Computed values

Compound	Symmetry	Case	Method	Mean distance from In to its 4 nearest neighbours [Å]	Mean distance from Al to its 4 nearest neighbours [Å]
Ag2AlInSe4	P2_1, monoclinic	2 + 2 superlattice	r2SCAN	2.645	2.427
K2AlInSb2	Cm, monoclinic	1 + 1 superlattice	HSE06	2.914	2.776